Simulation summary

When neutral Ga on the As site (site 2 of 2) in Ga₃Al₃P₄As₂ in Cm (36 atoms/cell) is calculated with HSE06 (remark: doubtful: the moment doesn't fit the electron count, so bands are partly filled on this k-mesh), the computed width of the largest electronic gap close to EF is 0.808 eV, the computed gap between the highest occupied and lowest unoccupied levels is 0.000 eV, the net spin magnetic moment per cell is 1 μB and the maximum site-projected spin moment is 0.195 μB.

When Sr₃V₂AsO₇ in Cm (distant pair) is calculated with r2SCAN, the computed width of the largest electronic gap close to EF is 0.790 eV and the computed gap between the highest occupied and lowest unoccupied levels is 0.293 eV.

When Bi-site Se in La-Au-Bi compound La₃Au₃Bi₄ in I-43d (1/16 substitution) is calculated with HSE06, the computed width of the largest electronic gap close to EF is 0.677 eV and the computed gap between the highest occupied and lowest unoccupied levels is 0.000 eV.

When neutral interstitial O in cesium strontium tin selenide Cs₄SrSn₃Se₉ in R3 (34 atoms/cell) is calculated with DSH, the computed width of the largest electronic gap close to EF is 3.445 eV and the computed gap between the highest occupied and lowest unoccupied levels is 3.445 eV.

When Sr-site Hf (8-fold site) in beta-Sr₂SiO₄ (1/8 substitution) is calculated with r2SCAN+D3(BJ), the computed width of the largest electronic gap close to EF is 4.330 eV and the computed gap between the highest occupied and lowest unoccupied levels is 0.607 eV.

When In-site Hg (next to 4 As) in In₂Al₅P₂As₅ in Cm (1/6 substitution) is calculated with HSE06, the computed width of the largest electronic gap close to EF is 1.338 eV and the computed gap between the highest occupied and lowest unoccupied levels is 0.000 eV.

Experimentally, undoped Bi2Se3 (tetradymite, R-3m) has a band gap of 0.27 eV (298 K). We ran r2SCAN+rVV10 on Bi-site Hf in rhombohedral Bi₂Se₃ in R-3m (1/14 substitution) and found that its computed width of the largest electronic gap close to EF is 0.939 eV and its computed gap between the highest occupied and lowest unoccupied levels is 0.000 eV.

As measured, GeS2 (amorphous, glass) has an optical gap of 3.2 eV (approximate). We ran HSEsol on GeS₂ in Fdd2 and found that its computed width of the largest electronic gap close to EF is 3.506 eV and its computed gap between the highest occupied and lowest unoccupied levels is 3.506 eV.